{"compound": "the aqueous cleavage of the Ti-O bond of Ti(OH)3-OTi(OH)3 (a cluster model of TiO2) by HBr", "system": "3 further explicit waters, etchant at 1 mol/L, its parts already together, a path on which the metal first binds the new group", "method": "ωB97M-V/SMD//B3LYP-D4", "remark": "this method missed its lab check; no saddle was found, so a constrained structure stands in for it; includes the metal's uptake of water; the metal may hold too few waters; forms with a further bridge, which can be much lower, were left out", "electronic energy of the titanium–oxygen bond cleavage transition state (TS2) referenced to the infinitely separated reactants [kJ mol⁻¹]": -62.9}
{"compound": "oxidation of the Si–C bond in Si(OH)F2-CH3 (a cluster model of a low-k organosilicate dielectric) by aqueous H2O2", "system": "3 further explicit waters, etchant at 1 mol/L, multistep oxidation", "method": "ωB97M-V/SMD//B3LYP-D4", "remark": "this method missed its lab check; probably too high, as this functional overestimates saddles with a long O-O bond", "Eel(TS2) − Eel(separated reactants) for C-O bond formation, Si-C and O-O bond cleavage and H transfer [kJ mol⁻¹]": 94.4}